MoNbTaW (F-43m, #216) was studied in DFT (PBEsol), where its formation energy equals -0.1 eV per atom.
As4Ca2In2Sr (C2/m, #12) was studied in PET-OMat-S (machine-learned potential), where its formation energy equals -0.8 eV per atom.
AlCo2Ga (Fm-3m, #225) was studied in SOGGA, where its formation energy equals -0.5 eV per atom.
GaTiZnZr (I-4m2, #119) was studied in MS1, where its formation energy equals -0.4 eV per atom.
Within SCAN, Ag2HgS2Se2Si (Fmm2, #42) (remark: doubtful: it includes the strain energy of another functional's geometry) is found to have a formation energy of -0.3 eV per atom.
Within AM05, Ru2PtGa4 (I4/mmm) is found to have a formation energy of -0.4 eV per atom.
TaMoAu2 (Cmmm) was studied in r²SCAN+SOC (remark: doubtful: it includes the strain energy of another functional's geometry), where its formation energy equals 0.1 eV per atom.
Tl2SnPbS3 (Cm) was studied in mBEEF (remark: doubtful: it includes the strain energy of another functional's geometry), where its formation energy equals -0.4 eV per atom.
Within DFT-LDA, LiBaSeH (P4/nmm) is found to have a formation energy of -1.2 eV per atom.
Within r²SCAN+D3(BJ), Al2P2SSe5 (Cm, #8) is found to have a formation energy of -0.4 eV per atom.
Within WC, AuF6Lu (R-3, #148) (remark: doubtful: it relaxed to a cell whose proportions differ from the given one's by over 8%) is found to have a formation energy of -2.3 eV per atom.
Within DFT (PBEsol), Al6As2N3P (P31m, #157) is found to have a formation energy of -0.6 eV per atom.
Within SG4, AlGaZn4 (Pmmm, #47) is found to have a formation energy of 0.0 eV per atom.
BaPdO3 (P63mc) was studied in vdW-DF-C09, where its formation energy equals -1.9 eV per atom.
Au3W (P63/mmc, #194) was studied in PET-OMat-S (machine-learned potential), where its formation energy equals 0.5 eV per atom.
Ru3V2 (I4/mmm, #139) was studied in PET-OMat-S (machine-learned potential), where its formation energy equals -0.2 eV per atom.
AsP2Ta3 (P-6m2, #187) was studied in HSE06 hybrid DFT, where its formation energy equals -1.0 eV per atom.
Within r2SCAN meta-GGA, B2C2Sc (I4/mcm, #140) is found to have a formation energy of -0.5 eV per atom.
Within DFT (PBEsol), Ga5In2Sb7 (R3m, #160) is found to have a formation energy of -0.1 eV per atom.
Within DFT (PBEsol), C4Hf2TaV (Cmmm, #65) is found to have a formation energy of -0.7 eV per atom.
Within PET-OMat-S (machine-learned potential), HfTe4Ti (Imm2, #44) is found to have a formation energy of -0.6 eV per atom.
AuBrCl (P21/m, #11) was studied in r²SCAN+D3(BJ), where its formation energy equals -0.3 eV per atom.
Within WC, MgPb2Se4Sn (Pm, #6) (remark: doubtful: it includes the strain energy of another functional's geometry) is found to have a formation energy of -0.5 eV per atom.
CuInSn (P42/mmc, #131) was studied in PET-MAD-S 1.6 (machine-learned potential), where its formation energy equals 0.0 eV per atom.
Within DFT (PBEsol), CdLiNaS2Se2Si (P1, #1) is found to have a formation energy of -0.8 eV per atom.
Within mBEEF, VIrSi (F-43m) is found to have a formation energy of -0.7 eV per atom.
Within DFT-LDA, CNTi2W2 (I-4m2, #119) (remark: doubtful: it includes the strain energy of another functional's geometry) is found to have a formation energy of -0.7 eV per atom.
Cu3KO2 (P-3m1, #164) was studied in DFT (PBEsol), where its formation energy equals -0.7 eV per atom.
Al4BNP4 (R3m, #160) was studied in PET-OMAD-S (machine-learned potential), where its formation energy equals -0.4 eV per atom.
Within PET-MAD-S 1.6 (machine-learned potential), ScPb (Cmcm) is found to have a formation energy of -0.5 eV per atom.
Within MACE-MPA-0 (machine-learned potential), Fe3MnNi2Pt6 (C2/m, #12) (remark: not the ground state) is found to have a formation energy of -0.2 eV per atom.
Within HSE06 hybrid DFT, S2Se2Te2Zr3 (P3m1, #156) (remark: doubtful: it includes the strain energy of another functional's geometry) is found to have a formation energy of -1.4 eV per atom.